First-principles data

crystal & system & functional & remark & O 1s binding energy (referenced to the vacuum level of the adsorbate-free surface, calibrated to one measured line) [eV] & O 1s binding energy shift relative to the substrate peak [eV] \\
\hline
a-SiO$_{2}$ (4.1 OH/nm²) & O atom (in a molecule with no bond to the surface; bonded to C and Si; accepting an H bond from O) of intact adsorbed (3-aminopropyl)triethoxysilane, coverage = 0.69/nm2 & PBEsol ΔSCF on r²SCAN+rVV10 geometries & its lab check passed, but had no case like this; one small patch, and a learned potential made the glass; the surface is metastable, as it has a lower form & 538.37 & 0.21 \\